Relaxed structures from a DFT study of OH adsorbed on TiN(111), with a full layer of F in the places of the next N

They can include metastable forms and reference structures, such as a clean host or a free molecule. Learned potentials proposed many of the starting structures, and made any amorphous part.

A slab (F12HN36O13Ti48), relaxed in r2SCAN+rVV10 with the first 48 atoms held:
110
Lattice="10.3475 0 0 -5.1737 8.9612 0 0 0 26" pbc="T T F"
O 1.725 0 5
O 6.898 0 5
O -0.862 1.494 5
O 4.311 1.494 5
O 1.725 2.987 5
O 6.898 2.987 5
O -0.862 4.481 5
O 4.311 4.481 5
O -3.449 5.974 5
O 1.725 5.974 5
O -0.862 7.468 5
O 4.311 7.468 5
Ti 3.449 0 5.95
Ti 8.623 0 5.95
Ti 0.862 1.494 5.95
Ti 6.036 1.494 5.95
Ti -1.725 2.987 5.95
Ti 3.449 2.987 5.95
Ti 0.862 4.481 5.95
Ti 6.036 4.481 5.95
Ti -1.725 5.974 5.95
Ti 3.449 5.974 5.95
Ti -4.311 7.468 5.95
Ti 0.862 7.468 5.95
N 0 0 7.17
N 5.174 0 7.17
N 2.587 1.494 7.17
N 7.761 1.494 7.17
N 0 2.987 7.17
N 5.174 2.987 7.17
N -2.587 4.481 7.17
N 2.587 4.481 7.17
N 0 5.974 7.17
N 5.174 5.974 7.17
N -2.587 7.468 7.17
N 2.587 7.468 7.17
Ti 1.725 0 8.389
Ti 6.898 0 8.389
Ti -0.862 1.494 8.389
Ti 4.311 1.494 8.389
Ti 1.725 2.987 8.389
Ti 6.898 2.987 8.389
Ti -0.862 4.481 8.389
Ti 4.311 4.481 8.389
Ti -3.449 5.974 8.389
Ti 1.725 5.974 8.389
Ti -0.862 7.468 8.389
Ti 4.311 7.468 8.389
N 3.447 0.008 9.63
N 8.621 0.006 9.626
N 0.86 1.49 9.615
N 6.04 1.494 9.628
N -1.721 2.994 9.624
N 3.457 2.989 9.627
N 0.871 4.488 9.616
N 6.042 4.48 9.618
N -1.72 5.982 9.615
N 3.456 5.978 9.63
N -4.315 7.476 9.63
N 0.86 7.471 9.62
Ti 0.023 2.982 10.836
Ti -0.003 5.965 10.849
Ti -2.58 7.461 10.847
Ti 2.591 7.477 10.841
Ti 5.17 0.013 10.87
Ti 10.332 0.009 10.872
Ti 2.57 1.506 10.872
Ti 7.775 1.523 10.865
Ti 5.189 2.991 10.853
Ti -2.589 4.499 10.859
Ti 2.587 4.481 10.869
Ti 5.186 5.963 10.874
N 6.902 0.003 12.045
N 1.734 2.993 12.036
N -3.448 5.979 12.036
N 1.726 0.03 12.101
N 9.431 1.435 12.12
N 4.327 1.515 12.112
N 6.873 2.914 12.127
N -0.859 4.509 12.08
N 4.322 4.499 12.103
N 1.734 5.982 12.082
N -0.847 7.473 12.066
N 4.321 7.495 12.118
Ti 0.809 1.573 13.14
Ti -1.699 3.006 13.14
Ti 6.096 4.471 13.133
Ti 0.858 7.444 13.132
Ti 3.423 3.015 13.165
Ti 0.885 4.448 13.159
Ti 3.455 6.027 13.22
Ti -1.778 6.053 13.184
Ti -4.23 7.452 13.186
Ti -1.708 8.948 13.222
Ti 6.005 1.307 13.349
Ti 3.297 8.843 13.349
F 0.05 0.07 14.345
F 2.417 1.6 14.374
F -0.009 3.033 14.43
F 5.198 3.064 14.357
F -2.549 4.502 14.394
F 2.583 4.503 14.433
F 5.332 5.874 14.385
F 0.011 5.976 14.378
F 7.874 1.709 14.464
O -2.578 7.497 14.491
F 1.534 8.641 14.552
F 4.59 0.637 14.695
F 3.431 7.296 14.707
H -2.561 7.53 15.455

A slab (F12HN36O13Ti48), relaxed in r2SCAN+rVV10 with the first 48 atoms held:
110
Lattice="10.3475 0 0 -5.1737 8.9612 0 0 0 26" pbc="T T F"
O 1.725 0 5
O 6.898 0 5
O -0.862 1.494 5
O 4.311 1.494 5
O 1.725 2.987 5
O 6.898 2.987 5
O -0.862 4.481 5
O 4.311 4.481 5
O -3.449 5.974 5
O 1.725 5.974 5
O -0.862 7.468 5
O 4.311 7.468 5
Ti 3.449 0 5.95
Ti 8.623 0 5.95
Ti 0.862 1.494 5.95
Ti 6.036 1.494 5.95
Ti -1.725 2.987 5.95
Ti 3.449 2.987 5.95
Ti 0.862 4.481 5.95
Ti 6.036 4.481 5.95
Ti -1.725 5.974 5.95
Ti 3.449 5.974 5.95
Ti -4.311 7.468 5.95
Ti 0.862 7.468 5.95
N 0 0 7.17
N 5.174 0 7.17
N 2.587 1.494 7.17
N 7.761 1.494 7.17
N 0 2.987 7.17
N 5.174 2.987 7.17
N -2.587 4.481 7.17
N 2.587 4.481 7.17
N 0 5.974 7.17
N 5.174 5.974 7.17
N -2.587 7.468 7.17
N 2.587 7.468 7.17
Ti 1.725 0 8.389
Ti 6.898 0 8.389
Ti -0.862 1.494 8.389
Ti 4.311 1.494 8.389
Ti 1.725 2.987 8.389
Ti 6.898 2.987 8.389
Ti -0.862 4.481 8.389
Ti 4.311 4.481 8.389
Ti -3.449 5.974 8.389
Ti 1.725 5.974 8.389
Ti -0.862 7.468 8.389
Ti 4.311 7.468 8.389
N 3.455 0.003 9.625
N 8.625 0.002 9.632
N 0.864 1.492 9.621
N 6.037 1.496 9.618
N -1.717 2.989 9.627
N 3.455 2.991 9.632
N 0.861 4.481 9.618
N 6.038 4.49 9.621
N -1.72 5.976 9.631
N 3.454 5.976 9.627
N 0.856 7.472 9.621
N 6.034 7.469 9.617
Ti 5.187 0.017 10.871
Ti 2.583 1.49 10.87
Ti 7.749 1.505 10.877
Ti 0.02 2.987 10.865
Ti 5.199 2.992 10.865
Ti 2.572 4.489 10.876
Ti 7.758 4.465 10.868
Ti 0.021 5.965 10.874
Ti 5.178 5.983 10.872
Ti -2.601 7.475 10.868
Ti 2.569 7.459 10.859
Ti -5.161 8.959 10.876
N 6.895 2.987 12.049
N 1.722 5.975 12.047
N -3.453 8.96 12.045
N 6.889 0.004 12.079
N -0.854 1.499 12.105
N 4.319 1.491 12.102
N 1.718 2.987 12.08
N -0.857 4.482 12.107
N 4.319 4.488 12.106
N 6.886 5.975 12.073
N -0.847 7.474 12.095
N 4.319 7.465 12.1
Ti 0.907 1.468 13.178
Ti 6.059 1.524 13.175
Ti 3.434 2.978 13.167
Ti 8.581 2.999 13.172
Ti 0.889 4.504 13.171
Ti 6.084 4.456 13.179
Ti -1.784 6.034 13.211
Ti 3.399 5.997 13.176
Ti 0.915 7.444 13.182
Ti -4.215 7.494 13.217
Ti -1.802 8.911 13.212
Ti 3.426 8.943 13.17
O -2.572 7.46 14.339
F 5.191 0.004 14.35
F 10.328 0.011 14.399
F 2.603 1.514 14.444
F 7.777 1.486 14.427
F 0.003 2.988 14.363
F 5.161 2.995 14.409
F -2.569 4.478 14.447
F 2.603 4.475 14.427
F 0.004 5.975 14.391
F 5.166 5.967 14.356
F 2.609 7.481 14.466
H -2.04 7.478 15.928
F -1.582 7.501 16.75

A slab (F12HN36O13Ti48), relaxed in r2SCAN+rVV10 with the first 48 atoms held:
110
Lattice="10.3475 0 0 -5.1737 8.9612 0 0 0 26" pbc="T T F"
O 1.725 0 5
O 6.898 0 5
O -0.862 1.494 5
O 4.311 1.494 5
O 1.725 2.987 5
O 6.898 2.987 5
O -0.862 4.481 5
O 4.311 4.481 5
O -3.449 5.974 5
O 1.725 5.974 5
O -0.862 7.468 5
O 4.311 7.468 5
Ti 3.449 0 5.95
Ti 8.623 0 5.95
Ti 0.862 1.494 5.95
Ti 6.036 1.494 5.95
Ti -1.725 2.987 5.95
Ti 3.449 2.987 5.95
Ti 0.862 4.481 5.95
Ti 6.036 4.481 5.95
Ti -1.725 5.974 5.95
Ti 3.449 5.974 5.95
Ti -4.311 7.468 5.95
Ti 0.862 7.468 5.95
N 0 0 7.17
N 5.174 0 7.17
N 2.587 1.494 7.17
N 7.761 1.494 7.17
N 0 2.987 7.17
N 5.174 2.987 7.17
N -2.587 4.481 7.17
N 2.587 4.481 7.17
N 0 5.974 7.17
N 5.174 5.974 7.17
N -2.587 7.468 7.17
N 2.587 7.468 7.17
Ti 1.725 0 8.389
Ti 6.898 0 8.389
Ti -0.862 1.494 8.389
Ti 4.311 1.494 8.389
Ti 1.725 2.987 8.389
Ti 6.898 2.987 8.389
Ti -0.862 4.481 8.389
Ti 4.311 4.481 8.389
Ti -3.449 5.974 8.389
Ti 1.725 5.974 8.389
Ti -0.862 7.468 8.389
Ti 4.311 7.468 8.389
N 3.454 0.001 9.623
N 8.624 0.005 9.632
N 0.86 1.498 9.623
N 6.032 1.495 9.617
N -1.721 2.987 9.624
N 3.452 2.991 9.631
N 0.865 4.478 9.617
N 6.034 4.488 9.624
N -1.721 5.978 9.632
N 3.456 5.976 9.624
N -4.308 7.474 9.616
N 0.86 7.471 9.624
Ti 5.184 0.007 10.873
Ti 2.579 1.482 10.869
Ti 7.74 1.507 10.87
Ti 0.001 3 10.873
Ti 5.191 2.99 10.868
Ti 2.581 4.497 10.868
Ti 7.755 4.471 10.871
Ti 0.022 5.964 10.87
Ti 5.187 5.997 10.873
Ti -2.593 7.474 10.87
Ti 2.58 7.458 10.872
Ti -5.166 8.959 10.869
N 1.723 -0.001 12.048
N 6.896 2.986 12.048
N 1.726 5.972 12.048
N 6.89 0.006 12.086
N -0.862 1.5 12.107
N 4.322 1.49 12.084
N 1.714 2.993 12.081
N -0.854 4.477 12.088
N 4.316 4.488 12.111
N 6.891 5.982 12.088
N -0.856 7.471 12.107
N 4.321 7.465 12.091
Ti 3.379 0.07 13.214
Ti 0.958 1.469 13.215
Ti 6.059 1.527 13.178
Ti 3.402 2.912 13.207
Ti 8.582 3 13.173
Ti 0.884 4.516 13.177
Ti 6.071 4.455 13.172
Ti -1.732 5.958 13.168
Ti 3.409 5.988 13.173
Ti 0.894 7.44 13.174
Ti -4.288 7.505 13.179
Ti 3.437 8.948 13.167
O 2.592 1.502 14.347
F 5.189 0.002 14.357
F 10.32 0.003 14.413
F 7.781 1.486 14.422
F -0.007 3.002 14.357
F 5.172 2.999 14.404
F -2.578 4.493 14.449
F 2.596 4.485 14.412
F -0.015 5.985 14.42
F 5.177 5.978 14.362
F -2.57 7.448 14.415
F 2.595 7.481 14.449
H 2.894 1.765 15.968
F 3.148 1.993 16.845

A slab (F12N36O12Ti48), relaxed in r2SCAN+rVV10 with the first 48 atoms held:
108
Lattice="10.3475 0 0 -5.1737 8.9612 0 0 0 26" pbc="T T F"
O 1.725 0 5
O 6.898 0 5
O -0.862 1.494 5
O 4.311 1.494 5
O 1.725 2.987 5
O 6.898 2.987 5
O -0.862 4.481 5
O 4.311 4.481 5
O -3.449 5.974 5
O 1.725 5.974 5
O -0.862 7.468 5
O 4.311 7.468 5
Ti 3.449 0 5.95
Ti 8.623 0 5.95
Ti 0.862 1.494 5.95
Ti 6.036 1.494 5.95
Ti -1.725 2.987 5.95
Ti 3.449 2.987 5.95
Ti 0.862 4.481 5.95
Ti 6.036 4.481 5.95
Ti -1.725 5.974 5.95
Ti 3.449 5.974 5.95
Ti -4.311 7.468 5.95
Ti 0.862 7.468 5.95
N 0 0 7.17
N 5.174 0 7.17
N 2.587 1.494 7.17
N 7.761 1.494 7.17
N 0 2.987 7.17
N 5.174 2.987 7.17
N -2.587 4.481 7.17
N 2.587 4.481 7.17
N 0 5.974 7.17
N 5.174 5.974 7.17
N -2.587 7.468 7.17
N 2.587 7.468 7.17
Ti 1.725 0 8.389
Ti 6.898 0 8.389
Ti -0.862 1.494 8.389
Ti 4.311 1.494 8.389
Ti 1.725 2.987 8.389
Ti 6.898 2.987 8.389
Ti -0.862 4.481 8.389
Ti 4.311 4.481 8.389
Ti -3.449 5.974 8.389
Ti 1.725 5.974 8.389
Ti -0.862 7.468 8.389
Ti 4.311 7.468 8.389
N 3.447 0.007 9.625
N 8.619 0.006 9.625
N 0.857 1.489 9.619
N 6.04 1.493 9.628
N -1.722 2.993 9.621
N 3.457 2.986 9.626
N 0.871 4.487 9.615
N 6.044 4.482 9.622
N -1.722 5.984 9.614
N 3.453 5.977 9.626
N -4.312 7.474 9.628
N 0.863 7.469 9.627
Ti 0.016 2.987 10.839
Ti 5.186 2.99 10.85
Ti -0.002 5.962 10.845
Ti 2.603 7.477 10.85
Ti 5.167 0.008 10.868
Ti 10.331 0.006 10.868
Ti 2.567 1.5 10.866
Ti 7.777 1.524 10.867
Ti -2.583 4.496 10.859
Ti 2.595 4.479 10.868
Ti 5.18 5.96 10.87
Ti -2.576 7.467 10.859
N 1.739 2.991 12.039
N -0.856 7.479 12.049
N 1.727 8.96 12.048
N 1.728 0.029 12.103
N 9.433 1.43 12.122
N 4.319 1.496 12.107
N 6.871 2.914 12.129
N -0.871 4.521 12.067
N 4.327 4.499 12.097
N -3.438 5.987 12.059
N 1.728 5.984 12.097
N 4.33 7.486 12.103
Ti 0.811 1.563 13.14
Ti -1.69 3.013 13.137
Ti 6.092 4.474 13.134
Ti 0.818 7.45 13.146
Ti 3.439 3.01 13.157
Ti 0.86 4.442 13.153
Ti 3.463 6.019 13.213
Ti -1.734 6.063 13.199
Ti -4.255 7.47 13.196
Ti 3.315 8.838 13.339
Ti -1.706 8.951 13.254
Ti 6.007 1.298 13.351
F 0.069 0.056 14.364
F 2.42 1.586 14.366
F 7.868 1.7 14.443
F -0.009 3.022 14.429
F 5.201 3.059 14.357
F -2.544 4.518 14.385
F 2.576 4.495 14.409
F 0.023 5.939 14.397
F 5.349 5.889 14.393
F 1.527 8.639 14.55
F 4.582 0.637 14.705
F 3.423 7.293 14.693

A slab (F12HN36O13Ti48), relaxed in rev-vdW-DF2 with the first 48 atoms held:
110
Lattice="10.362 0 0 -5.181 8.9737 0 0 0 26.0364" pbc="T T F"
O 1.727 0 5.007
O 6.908 0 5.007
O -0.863 1.496 5.007
O 4.317 1.496 5.007
O 1.727 2.991 5.007
O 6.908 2.991 5.007
O -0.863 4.487 5.007
O 4.317 4.487 5.007
O -3.454 5.982 5.007
O 1.727 5.982 5.007
O -0.863 7.479 5.007
O 4.317 7.479 5.007
Ti 3.454 0 5.958
Ti 8.635 0 5.958
Ti 0.863 1.496 5.958
Ti 6.045 1.496 5.958
Ti -1.727 2.991 5.958
Ti 3.454 2.991 5.958
Ti 0.863 4.487 5.958
Ti 6.045 4.487 5.958
Ti -1.727 5.982 5.958
Ti 3.454 5.982 5.958
Ti -4.317 7.479 5.958
Ti 0.863 7.479 5.958
N 0 0 7.18
N 5.181 0 7.18
N 2.591 1.496 7.18
N 7.772 1.496 7.18
N 0 2.991 7.18
N 5.181 2.991 7.18
N -2.591 4.487 7.18
N 2.591 4.487 7.18
N 0 5.982 7.18
N 5.181 5.982 7.18
N -2.591 7.479 7.18
N 2.591 7.479 7.18
Ti 1.727 0 8.401
Ti 6.908 0 8.401
Ti -0.863 1.496 8.401
Ti 4.317 1.496 8.401
Ti 1.727 2.991 8.401
Ti 6.908 2.991 8.401
Ti -0.863 4.487 8.401
Ti 4.317 4.487 8.401
Ti -3.454 5.982 8.401
Ti 1.727 5.982 8.401
Ti -0.863 7.479 8.401
Ti 4.317 7.479 8.401
N 3.453 0.008 9.643
N 8.633 0.004 9.64
N 0.861 1.492 9.631
N 6.047 1.496 9.641
N -1.724 2.997 9.638
N 3.461 2.993 9.641
N 0.871 4.493 9.631
N 6.05 4.486 9.633
N -1.724 5.989 9.631
N 3.46 5.986 9.643
N -4.321 7.486 9.643
N 0.861 7.481 9.635
Ti 5.178 0.012 10.881
Ti 10.349 0.007 10.886
Ti 2.577 1.506 10.883
Ti 7.782 1.518 10.879
Ti 0.017 2.986 10.855
Ti 5.195 2.995 10.872
Ti -2.592 4.5 10.872
Ti 2.591 4.489 10.882
Ti -0.003 5.973 10.863
Ti 5.192 5.974 10.884
Ti -2.586 7.475 10.864
Ti 2.594 7.486 10.861
N 1.726 0.028 12.112
N 6.909 0.001 12.066
N 9.445 1.438 12.139
N 4.334 1.515 12.128
N 6.884 2.919 12.145
N 1.733 2.999 12.058
N -0.858 4.511 12.095
N 4.331 4.501 12.115
N -3.451 5.988 12.056
N 1.74 5.993 12.101
N -0.851 7.489 12.087
N 4.324 7.505 12.132
Ti 0.819 1.563 13.159
Ti -1.707 3.011 13.163
Ti 3.429 3.016 13.185
Ti 0.888 4.467 13.179
Ti 6.102 4.479 13.156
Ti -1.77 6.049 13.199
Ti 3.467 6.02 13.232
Ti -4.245 7.464 13.203
Ti 0.856 7.454 13.15
Ti -1.722 8.964 13.236
Ti 6.017 1.326 13.355
Ti 3.315 8.869 13.354
F 0.055 0.067 14.389
F 2.418 1.609 14.416
F 5.203 3.072 14.397
F -2.551 4.51 14.431
F 5.349 5.884 14.424
F 0.012 5.989 14.422
F 7.89 1.717 14.504
F -0.004 3.038 14.453
F 2.587 4.504 14.466
O -2.581 7.499 14.502
F 1.537 8.655 14.573
F 4.599 0.623 14.712
F 3.419 7.298 14.719
H -2.565 7.523 15.477

A slab (F12HN36O13Ti48), relaxed in vdW-DF2 with the first 48 atoms held:
110
Lattice="10.6041 0 0 -5.3021 9.1834 0 0 0 26.6448" pbc="T T F"
O 1.768 0 5.124
O 7.069 0 5.124
O -0.883 1.531 5.124
O 4.418 1.531 5.124
O 1.768 3.061 5.124
O 7.069 3.061 5.124
O -0.883 4.592 5.124
O 4.418 4.592 5.124
O -3.535 6.122 5.124
O 1.768 6.122 5.124
O -0.883 7.653 5.124
O 4.418 7.653 5.124
Ti 3.534 0 6.098
Ti 8.837 0 6.098
Ti 0.883 1.531 6.098
Ti 6.186 1.531 6.098
Ti -1.768 3.061 6.098
Ti 3.534 3.061 6.098
Ti 0.883 4.592 6.098
Ti 6.186 4.592 6.098
Ti -1.768 6.122 6.098
Ti 3.534 6.122 6.098
Ti -4.418 7.653 6.098
Ti 0.883 7.653 6.098
N 0 0 7.348
N 5.302 0 7.348
N 2.651 1.531 7.348
N 7.953 1.531 7.348
N 0 3.061 7.348
N 5.302 3.061 7.348
N -2.651 4.592 7.348
N 2.651 4.592 7.348
N 0 6.122 7.348
N 5.302 6.122 7.348
N -2.651 7.653 7.348
N 2.651 7.653 7.348
Ti 1.768 0 8.597
Ti 7.069 0 8.597
Ti -0.883 1.531 8.597
Ti 4.418 1.531 8.597
Ti 1.768 3.061 8.597
Ti 7.069 3.061 8.597
Ti -0.883 4.592 8.597
Ti 4.418 4.592 8.597
Ti -3.535 6.122 8.597
Ti 1.768 6.122 8.597
Ti -0.883 7.653 8.597
Ti 4.418 7.653 8.597
N -1.762 6.132 9.849
N 3.534 0.009 9.866
N 8.834 0.005 9.862
N 0.881 1.525 9.852
N 6.189 1.528 9.865
N -1.765 3.067 9.859
N 3.541 3.061 9.863
N 0.894 4.602 9.85
N 6.193 4.591 9.856
N 3.541 6.127 9.865
N -4.423 7.66 9.867
N 0.881 7.657 9.858
Ti 5.297 0.016 11.144
Ti 10.584 0.005 11.142
Ti 2.631 1.539 11.143
Ti 7.97 1.567 11.141
Ti 0.024 3.06 11.081
Ti 5.317 3.062 11.109
Ti -2.644 4.614 11.12
Ti 2.658 4.592 11.136
Ti -0.006 6.108 11.116
Ti 5.311 6.107 11.144
Ti -2.645 7.648 11.103
Ti 2.655 7.666 11.099
N 1.771 3.069 12.343
N -3.532 6.123 12.344
N 1.77 0.03 12.399
N 7.075 0.004 12.356
N 9.668 1.476 12.413
N 4.433 1.551 12.413
N 7.046 2.992 12.423
N -0.884 4.617 12.375
N 4.425 4.612 12.399
N 1.782 6.128 12.388
N -0.869 7.661 12.37
N 4.427 7.678 12.421
Ti 6.233 4.566 13.45
Ti 0.82 1.605 13.46
Ti -1.737 3.08 13.459
Ti 3.523 3.089 13.483
Ti 0.89 4.561 13.482
Ti -1.816 6.209 13.512
Ti -4.329 7.645 13.509
Ti 0.884 7.625 13.455
Ti 3.54 6.186 13.554
Ti -1.754 9.166 13.554
Ti 6.138 1.33 13.697
Ti 3.375 9.04 13.698
F 0.048 0.066 14.693
F 2.475 1.648 14.707
F 5.324 3.134 14.712
F -2.617 4.611 14.726
F 5.472 6.021 14.719
F 0.012 6.128 14.728
F 8.059 1.736 14.792
F -0.011 3.103 14.774
F 2.642 4.611 14.762
O -2.643 7.679 14.837
F 1.556 8.827 14.924
F 4.694 0.632 15.062
F 3.507 7.46 15.085
H -2.632 7.7 15.809

A slab (F12HN36O13Ti48), relaxed in RPBE with the first 48 atoms held:
110
Lattice="10.4686 0 0 -5.2343 9.066 0 0 0 26.3042" pbc="T T F"
O 1.745 0 5.058
O 6.979 0 5.058
O -0.872 1.512 5.058
O 4.361 1.512 5.058
O 1.745 3.022 5.058
O 6.979 3.022 5.058
O -0.872 4.533 5.058
O 4.361 4.533 5.058
O -3.489 6.044 5.058
O 1.745 6.044 5.058
O -0.872 7.555 5.058
O 4.361 7.555 5.058
Ti 3.489 0 6.02
Ti 8.724 0 6.02
Ti 0.872 1.512 6.02
Ti 6.107 1.512 6.02
Ti -1.745 3.022 6.02
Ti 3.489 3.022 6.02
Ti 0.872 4.533 6.02
Ti 6.107 4.533 6.02
Ti -1.745 6.044 6.02
Ti 3.489 6.044 6.02
Ti -4.361 7.555 6.02
Ti 0.872 7.555 6.02
N 0 0 7.254
N 5.234 0 7.254
N 2.617 1.512 7.254
N 7.852 1.512 7.254
N 0 3.022 7.254
N 5.234 3.022 7.254
N -2.617 4.533 7.254
N 2.617 4.533 7.254
N 0 6.044 7.254
N 5.234 6.044 7.254
N -2.617 7.555 7.254
N 2.617 7.555 7.254
Ti 1.745 0 8.487
Ti 6.979 0 8.487
Ti -0.872 1.512 8.487
Ti 4.361 1.512 8.487
Ti 1.745 3.022 8.487
Ti 6.979 3.022 8.487
Ti -0.872 4.533 8.487
Ti 4.361 4.533 8.487
Ti -3.489 6.044 8.487
Ti 1.745 6.044 8.487
Ti -0.872 7.555 8.487
Ti 4.361 7.555 8.487
N 3.488 0.008 9.743
N 8.722 0.005 9.74
N 0.87 1.508 9.731
N 6.11 1.512 9.742
N -1.742 3.028 9.738
N 3.497 3.024 9.74
N 0.879 4.54 9.73
N 6.112 4.533 9.732
N 3.496 6.048 9.742
N -1.74 6.052 9.73
N -4.365 7.563 9.742
N 0.87 7.558 9.734
Ti 5.231 0.012 10.995
Ti 10.453 0.008 11.001
Ti 2.602 1.522 11
Ti 7.863 1.536 10.996
Ti 0.019 3.018 10.963
Ti 5.25 3.026 10.982
Ti -2.616 4.549 10.984
Ti 2.619 4.533 10.994
Ti -0.004 6.035 10.976
Ti 5.246 6.034 11.001
Ti -2.613 7.551 10.972
Ti 2.619 7.563 10.97
N 1.744 0.03 12.244
N 6.981 0.003 12.194
N 1.75 3.03 12.185
N 4.375 4.548 12.246
N -0.869 4.556 12.225
N -3.486 6.047 12.183
N 1.758 6.054 12.233
N -0.858 7.566 12.217
N 4.377 1.532 12.257
N 9.544 1.455 12.269
N 6.955 2.951 12.274
N 4.372 7.582 12.262
Ti 0.827 1.58 13.293
Ti -1.727 3.036 13.295
Ti 3.464 3.049 13.314
Ti 0.891 4.51 13.305
Ti 6.16 4.524 13.288
Ti -1.79 6.112 13.328
Ti -4.281 7.541 13.334
Ti 0.869 7.535 13.283
Ti 3.5 6.09 13.362
Ti -1.734 9.054 13.367
Ti 6.069 1.335 13.487
Ti 3.35 8.949 13.485
F 0.061 0.07 14.547
F 2.429 1.649 14.575
F -0.005 3.076 14.608
F 5.253 3.11 14.556
F -2.574 4.559 14.584
F 2.61 4.555 14.615
F 5.424 5.942 14.582
F 0.02 6.061 14.575
F 7.975 1.74 14.66
O -2.603 7.575 14.65
F 1.545 8.735 14.733
F 4.631 0.618 14.869
F 3.447 7.353 14.877
H -2.588 7.596 15.622

A slab (F12HN36O13Ti48), relaxed in rev-vdW-DF2 with the first 48 atoms held:
110
Lattice="10.362 0 0 -5.181 8.9737 0 0 0 26.0364" pbc="T T F"
O 1.727 0 5.007
O 6.908 0 5.007
O -0.863 1.496 5.007
O 4.317 1.496 5.007
O 1.727 2.991 5.007
O 6.908 2.991 5.007
O -0.863 4.487 5.007
O 4.317 4.487 5.007
O -3.454 5.982 5.007
O 1.727 5.982 5.007
O -0.863 7.479 5.007
O 4.317 7.479 5.007
Ti 3.454 0 5.958
Ti 8.635 0 5.958
Ti 0.863 1.496 5.958
Ti 6.045 1.496 5.958
Ti -1.727 2.991 5.958
Ti 3.454 2.991 5.958
Ti 0.863 4.487 5.958
Ti 6.045 4.487 5.958
Ti -1.727 5.982 5.958
Ti 3.454 5.982 5.958
Ti -4.317 7.479 5.958
Ti 0.863 7.479 5.958
N 0 0 7.18
N 5.181 0 7.18
N 2.591 1.496 7.18
N 7.772 1.496 7.18
N 0 2.991 7.18
N 5.181 2.991 7.18
N -2.591 4.487 7.18
N 2.591 4.487 7.18
N 0 5.982 7.18
N 5.181 5.982 7.18
N -2.591 7.479 7.18
N 2.591 7.479 7.18
Ti 1.727 0 8.401
Ti 6.908 0 8.401
Ti -0.863 1.496 8.401
Ti 4.317 1.496 8.401
Ti 1.727 2.991 8.401
Ti 6.908 2.991 8.401
Ti -0.863 4.487 8.401
Ti 4.317 4.487 8.401
Ti -3.454 5.982 8.401
Ti 1.727 5.982 8.401
Ti -0.863 7.479 8.401
Ti 4.317 7.479 8.401
N 3.456 0.004 9.643
N 8.637 0 9.638
N 0.867 1.492 9.633
N 6.043 1.502 9.638
N -1.724 2.994 9.644
N 3.46 2.994 9.638
N 0.862 4.489 9.638
N 6.048 4.494 9.632
N -1.722 5.982 9.637
N 3.454 5.987 9.645
N -4.32 7.482 9.637
N 0.859 7.479 9.633
Ti -0.001 0.008 10.888
Ti 5.193 0.005 10.883
Ti 2.588 1.508 10.883
Ti 7.768 1.489 10.886
Ti 0.017 2.981 10.88
Ti 5.192 3.01 10.883
Ti -2.593 4.489 10.883
Ti 2.587 4.481 10.886
Ti 0.008 5.986 10.888
Ti 5.184 5.982 10.883
Ti -2.596 7.469 10.878
Ti 2.573 7.488 10.88
N 1.72 0.007 12.095
N 6.906 0.001 12.076
N -0.858 1.494 12.101
N 4.32 1.501 12.123
N 1.729 2.99 12.076
N 6.904 2.997 12.104
N -0.86 4.489 12.12
N 4.324 4.486 12.104
N 1.722 5.987 12.101
N 6.907 5.981 12.072
N -0.854 7.476 12.095
N 4.318 7.482 12.12
Ti 8.607 0.008 13.191
Ti 0.875 1.521 13.194
Ti 6.066 1.48 13.191
Ti 3.429 3.002 13.191
Ti 8.633 2.979 13.189
Ti 0.884 4.466 13.191
Ti 6.059 4.513 13.195
Ti 3.444 5.975 13.189
Ti -1.787 6.054 13.231
Ti -4.225 7.462 13.231
Ti 0.88 7.501 13.194
Ti -1.771 8.897 13.227
F -0.007 0.013 14.404
F 5.186 0.009 14.44
F 2.595 1.505 14.441
F 5.183 2.995 14.413
F -2.58 4.473 14.442
F 0.014 5.983 14.403
F 5.164 5.985 14.443
O -2.588 7.483 14.367
F 7.776 1.502 14.471
F -0.008 3.001 14.454
F 2.594 4.494 14.471
F 2.603 7.476 14.454
H -2.505 7.537 16.046
F -2.429 7.586 16.995
